DFT results

formula  symmetry  case  method  remark  result
CuI(110) slab  -  top Cu atom (originally bonded to 3 I) carrying 2 PMe3, 1.52 nm² slab cell  r²SCAN+rVV10  includes a rearrangement of the surface  Bader charge q of the copper atom 0.26 e; total ligand charge from Bader analysis 0.37 e; Cu atom outward displacement 2.41 Å; shortest bond distance from the Cu atom to the surface 2.73 Å; CN of Cu to the surface (remaining bonds, excluding ligands) 2
CH$_{3}$C(CH$_{2}$)N(ads) → CH$_{3}$CN(ads) + CH$_{2}$(ads) on CoSi$_{2}$(111) (Si termination, Si precoverage 16.1 nm⁻²)  -  slab cell with a surface area of 1.12 nm²  harmonic transition-state theory on RPBE//rev-vdW-DF2  -  log10 k$_{f}$(200 °C) in s⁻¹ -7.3; log10 k$_{f}$(300 °C) in s⁻¹ -3.7; log10 k$_{f}$(400 °C) in s⁻¹ -1.2; log10 of the reverse rate constant in s⁻¹ at 300 °C, per site at unit coverages 7.9
Cu (fcc) sigma-3 (111)[1$\bar{1}$0] symmetric tilt grain boundary containing Pb  -  Γ = 1/0.66 atoms/nm²  DFT (r2SCAN)  not checked against measurements  surface binding energy of the solute relative to a substitutional site in bulk Cu, negative for binding, at the most stable site on either fracture surface -2.38 eV
reaction Ru(C6H6)(tmm)* + O* → Ru(cyclo[CCHCHCHCHCH])(tmm)* + OH* on Ru(0001) precovered with 10.1 O per nm²  -  1.59 nm² cell, tmm: trimethylenemethane  RPBE//rev-vdW-DF2  only an estimate, as no saddle converged  activation barrier from reactants adsorbed at infinite separation 1.28 eV
wurtzite ZnO with Ti on 4.17% of the cation sites and compensating vacancies on 4.17% of the cation sites  -  stress-free, one quasi-random Zn44Ti2O48 cell, uniform polarization reversal through the layered hexagonal structure  r²SCAN+rVV10  this method missed its lab check; real films switch at far lower fields  intrinsic E$_{c}$ from the steepest slope of the path (forward) 10.4 MV/cm; intrinsic coercive field for backward switching, from the steepest slope of the energy path 10.4 MV/cm
pristine Mo(110)  -  band of the C-O stretch of O bonded to C and Mo (one mode per cell) at the reacting site after the step W(CO)6 → W(CO)5* + CO*, 1.1 nm² per periodic cell  rev-vdW-DF2  such values missed their lab check in r2SCAN+rVV10; the product may have lower forms  harmonic frequency 1240 cm-1
NbC  Fm-3m  Ta migration by the vacancy mechanism, on Nb's site, paired with a vacancy of Nb  PBEsol on r²SCAN geometries  not checked against measurements; the ideal crystal is unstable in this method  vacancy–solute binding energy, positive for attraction 0.04 eV
the gas-phase protolysis Pt(CH2CHCH2)2 + CH3CH2OH → Pt(CH2CHCH2)(CH3CH2O) + CH3CHCH2  -  -  ωB97X-D3(BJ)  -  d(Pt–O) of the new bond in the first product 1.91 Å; Mayer bond order (MBO) of the newly formed Pt–O bond in the first product 0.88; Hirshfeld atomic charge of platinum in product 1 0.30 e; r_H–C (new bond in product 2) 1.10 Å; Mayer bond order of the new H-C bond in the second product 0.96
H in bcc W (at the Σ7 (321)[$\bar{1}$11] STGB)  -  interstitial segregant, 1.06 atoms/nm² of boundary  LAK + Landauer transport  the same calculation in r2SCAN missed its lab check on pure metals' clean boundaries; may not be converged  excess specific resistance relative to the clean boundary -0.040 fΩ m²; specific resistance (resistance × area) 1.33 fΩ m²; average electron reflection coefficient 49.1 %; G/A (Landauer) 0.3692 ×10¹⁵ S/m²
NbN  P$\bar{6}$m2, #187  Ti dissolved, chemical potentials bounded by the elemental phases or spontaneous vacancy formation, competing compounds not considered  optB86b-vdW on r²SCAN geometries  not checked against measurements; this route is in doubt  Q$_{int}$ (equilibrium, Nb-rich, from the most stable site) 11.41 eV; Q$_{int}$ (equilibrium, N-rich, from the most stable site) 14.08 eV
Si$_{2}$CN$_{4}$  Aea2, #41  interstitial tungsten (W$_{\mathrm{i}}$)  DFT (r2SCAN)  -  W–N nearest-neighbour bond length for charge +3 2.01 Å; W–N nearest-neighbour bond length for charge +2 2.02 Å; W–N nearest-neighbour bond length for charge +1 2.01 Å; W–N nearest-neighbour bond length for charge 0 2.04 Å; W–C nearest-neighbour bond length for charge -1 2.08 Å; W–C nearest-neighbour bond length for charge -3 2.08 Å
SnSSe (S-Sn-Se from the bottom) on HfSe$_{2}$ bilayer in AbC BcA stacking  -  site letters run upward, cations lowercase and anions uppercase, layers constrained to equal in-plane lattice constants  rev-vdW-DF2  not checked against measurements  potential step (top vacuum minus bottom vacuum) 182.9 mV; rigid-layer shear (C) mode frequency 12.2 cm-1; wavenumber of the rigid-layer breathing mode 28.5 cm-1